Simulation summary

Compound, Case, Functional, Remark, Quadrupole coupling C_Q of ¹⁷O [MHz], Field-gradient asymmetry η
a-InGaZnO4 cooled at a rate of 3 × 10¹² K/s, "O atom (neighbours Ga at 1.82 Å (which has 4 O), In at 2.02 Å (4 O), Zn at 2.02 Å (5 O); 2.89 Å from the defect) at interstitial H (charge -1; as H on metal; nearest metals Zn at 1.6 Å, In at 1.8 Å, In at 3.4 Å, In at 3.4 Å and Zn at 3.4 Å)", LAK on r²SCAN geometries, "such values missed their lab check; a learned potential made the glass; usually not the lowest form at this charge; includes a lasting rearrangement of the glass; the sign means little, as η is near 1", -3.95, 0.92